DFT results

PBEsol gives Cu₂ZnSnO₄ in P3̄m1 (ε_biax = +2.25% in the (0001) plane, all other strains zero) an average distance from each atom to its closest neighbor of 1.900 angstrom, a minimum first-shell distance around O of 1.769 angstrom and a longest O bond length in the first coordination shell of 1.885 angstrom.

rev-vdW-DF2 gives arsenic triiodide (AsI₃) in R3̄ (uniaxial [11̄00] strain of +2%) an E_strained − E_unstrained of 1.273 meV per atom and an axial stress under uniaxial loading (tensile positive) of 0.566 GPa.